Calculated properties

Crystal; Symmetry; Case; Theory; Remark; Result
hexagonal Au3 Ba1 Bi3; P6_3/m, No. 176; Ba_Bi^× center, 28-atom cell, from the pure elements; DFT-HSE06; doubtful: it includes the strain energy of another functional's geometry; defect formation energy -1.78 eV
Ba2IrCuO6; Fm-3m; Ag substituting for Cu, 1 in 4; DFT-r2SCAN; -; "lattice constant a 8.133 Å; mean distance from the doped site to its 6 nearest neighbours 2.166 Å; change in volume per atom 2.499 %"
tetragonal Cd1 Ge1 Se4 Tl2; I-42m, No. 121; -; DFT-PBEsol; -; "hole mass (harmonic mean over directions) 0.477 m_e; shear modulus (Hill average) 12.24 GPa; Young's modulus (Hill average) 32.36 GPa; elastic constant C11 44.52 GPa; elastic constant C12 20.24 GPa; elastic constant C13 18.59 GPa"
tetragonal Ru1 Si3 Sr1; I4mm, No. 107; -; DFT-PBEsol; -; "elastic constant C33 180.6 GPa; elastic constant C44 52.52 GPa; Poisson's ratio (Hill average) 0.340"